Li2MnF6 in P-3m1 by r²SCAN+U → net magnetization 0.33 μB per atom